Computed values

- HTT La2CuO4: DFT-PBEsol density of states within about 0.4 eV of the Fermi energy 0.155 states/eV per atom
- Sr3ZrTiRuO9 [#156], -0.8% axial strain in the [0001] direction: DFT-PBEsol (remark: doubtful: the average over energy may be far from the value at the Fermi level itself, and can even change the other way) density of states within about 0.4 eV of the Fermi energy 0.209 states/eV per atom, electron spin polarization in an energy window around E_F -54.28 %
- CaVS3 [#99], AFM, alternating (110) planes: DFT-PBE density of states within about 0.4 eV of the Fermi energy 0.688 states/eV per atom, largest local spin magnetic moment μ_spin 0.829 Bohr magnetons, energy relative to the solution obtained from ferromagnetic initial spins 75.65 meV per V atom
- Lu2FeGa8 [#123]: PW91 density of states within about 0.4 eV of the Fermi energy 0.413 states/eV per atom